DFT results

When InGa3N4 (R3m) is calculated with GFN1-xTB (tight binding), the volume is 13.9 Å³ per atom.
When PtPd2 (P-3m1) (+3% equibiaxial strain in (0001)) is calculated with EAM (force field), the volume is 15.1 Å³ per atom.
When vanadium aluminum carbide MAX phase (P63/mmc) (-0.5% equibiaxial strain in (11-20)) is calculated with MACE-MPA-0 (machine-learned potential), the volume is 12.0 Å³ per atom.
We ran r2SCAN+SOC on Ti3NbAl2N2 (P3m1) and found that its volume is 13.3 Å³ per atom.
We ran r2SCAN+D3(BJ)-ATM on Sc4SbTe4 (C2/m) ([001] axis strained uniaxially by -3%) and found that its volume is 27.1 Å³ per atom.
When NbTe2Cl2 (C2/m) is calculated with rVV10, the volume is 27.5 Å³ per atom.
We ran HSE06 hybrid DFT on NbSi5C6 (P3m1) and found that its volume is 10.9 Å³ per atom.
When RhTeS2 (C2/m) is calculated with r2SCAN meta-GGA, the volume is 21.2 Å³ per atom.
We ran SCAN+rVV10 on ScGaN2 (R-3m) ([11-20] axis strained uniaxially by +2.4%) and found that its volume is 10.5 Å³ per atom.
We ran Stillinger-Weber (force field) on Cd2Zn3S3Te2 (R3m) and found that its volume is 25.0 Å³ per atom.
When TiTa3Si2 (Fmm2) (+1% biaxial strain in the (001) plane) is calculated with r2SCAN meta-GGA, the volume is 16.1 Å³ per atom.
We ran r2SCAN meta-GGA on In7P2As2Sb3 (R3m) and found that its volume is 30.5 Å³ per atom.
When ScCu2GaO4 (P-3m1) (+0.75% equibiaxial strain in (0001)) is calculated with PET-OMat-S (machine-learned potential), the volume is 12.4 Å³ per atom.
When Zr3RuAl3Sn2 (P-62m) is calculated with DFT (PBEsol), the volume is 19.1 Å³ per atom.
We ran SCAN+rVV10 on TiPtSi (F-43m) and found that its volume is 16.5 Å³ per atom.
We ran r2SCAN+SOC on Ga2Al2P3Sb (Cmm2) and found that its volume is 22.4 Å³ per atom.
We ran DFT (PBEsol) on RbMgSbBr6 (P312) and found that its volume is 36.4 Å³ per atom.
When BaAu2Si2 (I4/mmm) is calculated with HSE06 hybrid DFT, the volume is 21.1 Å³ per atom.
When NbRu2Fe (I4/mmm) is calculated with r2SCAN meta-GGA, the volume is 14.6 Å³ per atom.
We ran r2SCAN meta-GGA on Al8As3N5 (I-4m2) and found that its volume is 14.3 Å³ per atom.
When AuCuGa2O4 (P-6m2) is calculated with HSE06 hybrid DFT, the volume is 11.5 Å³ per atom.
We ran DFT-LDA on NbVS3Te (P3m1) and found that its volume is 18.9 Å³ per atom.
We ran r2SCAN+rVV10 on LaCoBN (P4/nmm) and found that its volume is 12.7 Å³ per atom.
We ran Hartree-Fock on cubic double perovskite strontium aluminum tantalate and found that its volume is 11.9 Å³ per atom.
When LiZrCu4 (F-43m) is calculated with WC, the volume is 13.7 Å³ per atom.
We ran DFT (PBEsol) on SrIn5 (P6/mmm) and found that its volume is 26.7 Å³ per atom.
We ran HSE06+D3 on InSCl (P21/m) and found that its volume is 28.2 Å³ per atom.
When MgRh2In (Fm-3m) is calculated with DFT-LDA, the volume is 15.0 Å³ per atom.
We ran DFT-LDA on WCo2B4 (Immm) and found that its volume is 7.9 Å³ per atom.
We ran optPBE-vdW on Re2GaC (R3m) and found that its volume is 12.8 Å³ per atom.
We ran DFT (PBEsol) on Rb2KTcO4 (I-4) and found that its volume is 19.9 Å³ per atom.
We ran r2SCAN meta-GGA on Y2CuAu (Fm-3m) and found that its volume is 22.0 Å³ per atom.